Simulation summary

We ran PBEsol on a S substitutional on N in TaNbVN3 (tantalum niobium vanadium nitride) in P-6, #174 (16.7% S) and found that its lattice constant a is 5.207 Å, its lattice constant c is 2.869 Å, its mean distance from the doped site to its 5 nearest neighbours is 2.316 Å and its change in volume per atom is 8.592 %.

When Pb2TiSnO6 (lead titanium tin oxide) in Fm-3m, #225 is calculated with PBE, the volume is 13.3 Å³ per atom.

When Sn3SSe5 in Cm is calculated with PBE+D3(BJ), the energy of formation is -0.40 eV per atom.

We ran AM05 on a (100)-oriented surface of rutile-type SiO2 (14.7 Å film) and found that its electron affinity is 3.96 eV. In experiments on SiO2 (amorphous), the electron affinity is 0.9 eV (298 K).

We ran r²SCAN on a (010)-oriented surface of ordered Ta0.75Nb0.25C in C2/m, #12 (7.9 Å film) and found that its calculated band gap is 0.00 eV.

We ran PBE+D3(BJ) on a neutral S vacancy (site 1 of 2) in Sn3S2Se4 in P3m1, #156 (36-atom cell) and found that its calculated widest gap near the Fermi level is 0.398 eV and its calculated gap between filled and empty levels is 0.398 eV.

When Be in P63/mmc, #194 is calculated with PBEsol, the density of states within about 0.4 eV of the Fermi level is 0.067 states/eV per atom.

We ran LDA on TiRuO4 (titanium ruthenium oxide) in Cmmm, #65 and found that its density of states within about 0.2 eV of the Fermi level is 0.623 states/eV per atom, its spin polarisation near the Fermi level is -34.28 % and its largest spin moment on one atom is 0.531 μB.

We ran PBEsol on a neutral F vacancy in a sheet of SrBiTe2F (20-atom cell) (remark: doubtful: the moment doesn't fit the electron count, so bands are partly filled on this k-mesh) and found that its net spin moment of the cell is 0.778 μB and its largest spin moment on one atom is 0.040 μB.

When a (0001)-oriented surface of Fe-Ni compound Fe3Ni2 in R-3m, #166 (8.2 Å film) is calculated with PBEsol, the net moment is 1.98 μB per atom.

When a (010)-oriented surface of In3P2Sb in Imm2, #44 (12.9 Å film) is calculated with PBEsol, the ionization potential is 4.61 eV.

We ran PBE on a (100)-oriented surface of Ru-Ir compound Ru2Ir in Immm, #71 (9.5 Å film) and found that its work function is 4.63 eV.

When a (10-11)-oriented surface of Fe-Ni compound Fe2Ni in P-3m1, #164 (9.9 Å film) is calculated with PBEsol, the mean distance to the nearest neighbour is 2.384 Å, the distance between the film's outermost nuclei is 7.963 Å and the shortest distance between two atoms is 2.366 Å.

We ran PBE on a (11-20)-oriented surface of Fe-Pt-Ni compound FePtNi in P3m1, #156 (5.3 Å film) and found that its net moment is 1.32 μB per atom.

When a (010)-oriented surface of ordered Sr0.5Ca0.5H2 in Pmc21, #26 (13.9 Å film) is calculated with PBEsol, the distance between the film's outermost nuclei is 12.37 Å and the shortest distance between two atoms is 2.239 Å.

When a neutral Si vacancy (site 1 of 4) in W3MoSi8 in P2/m (24-atom cell, from the pure elements) is calculated with PBEsol, the defect formation energy is 3.08 eV.